Simulation summary

DFT-r2SCAN gives Zn3GaAlO6 (R3m) a computed minimum direct energy gap of 1.857 eV.
DFT-r2SCAN gives Ag2PbPBr (Cmmm) a mean density of states in a window of roughly ±0.2 eV centred on EF of 0.288 states/eV per atom.
DFT-r2SCAN predicts that ScBN2 (P3m1) has a density of 3.512 g/cm^3, an average nearest-neighbour interatomic distance of 1.740 angstrom, a cell parameter a of 2.996 angstrom, a cell parameter along the c axis of 20.39 angstrom and an average nearest-neighbor distance at the 4-coordinate Sc site of 2.006 angstrom.
DFT-PBEsol gives PtMoTe4 (P-3m1) (remark: doubtful) a mean density of states in a window of roughly ±0.2 eV centred on EF of 0.530 states/eV per atom.
DFT-PBEsol gives YBiV2O8 (I-4m2) (-3% biaxial strain in the (110) plane) a V/N of 13.4 Å³ per atom.
DFT-PBE gives NbWO4 (Cmmm) (at 4 GPa) a V/N of 11.4 Å³ per atom.
DFT-HSE06 predicts that K2TaNbO6 (R3m) has a computed bandgap of 3.62 eV. In the lab, KTa0.5Nb0.5O3 (alloy) shows a band gap of 3.6 eV.
HSE06@PBE gives Ba2ZrPbO6 (I4/m) (+1.6% biaxial strain in the (001) plane, other dimensions held) a computed minimum direct energy gap of 3.627 eV.
PBE+D3(BJ) predicts that NaLiS2 (P3m1) (+0.75% biaxial strain in the (0001) plane) (remark: doubtful: the differences between the cells may be largely numerical noise or rounding) has an electron effective mass m* of 0.56 mₑ.
DFT-PBEsol predicts that Mg3ZnO4 (R-3m) (at 3 GPa) has a V/N of 9.3 Å³ per atom.
r2SCAN+D3(BJ) gives NbMo2S3Se3 (P3m1) (+0.75% biaxial strain in the (0001) plane) a lattice strain perpendicular to the (0001) planes of -0.340 %.
DFT-PBE gives Co3PdTe4 (P2/m) (-3.6% biaxial strain in the (100) plane) (remark: doubtful) a computed bandgap of 0.00 eV.
DFT-PBEsol predicts that NiIn2TiO6 (P-6m2) has a mean density of states in a window of roughly ±0.2 eV centred on EF of 0.146 states/eV per atom.
DFT-PBE predicts that Fe2AsBr (P-6m2) has a mean density of states in a window of roughly ±0.2 eV centred on EF of 1.052 states/eV per atom, an average electron speed at the Fermi level of 2.192 10⁵ m/s, a spin polarisation in the vicinity of the Fermi level of -34.42 % and a max. atomic spin moment ms of 2.298 μ_B.
PET-OMat-S (machine-learned potential) gives RuWO5 (Pmma) a bulk modulus of 232 GPa.
PBE+U gives AgCoAlF6 (P321) a max. atomic spin moment ms of 2.810 μ_B.